titanium (Ti) [#194], Ar bound to a monovacancy, vacancies in equilibrium, under 1 bar of Ar, if no compound forms
functional: RPBE on rescaled r²SCAN geometries
remark: not checked against measurements
base-10 logarithm of the solid solubility of argon at 100 °C in atoms per matrix atom: -85.1
base-10 logarithm of the solid solubility of argon at 400 °C in atoms per matrix atom: -49.4
base-10 logarithm of the solid solubility of argon at 800 °C in atoms per matrix atom: -32.8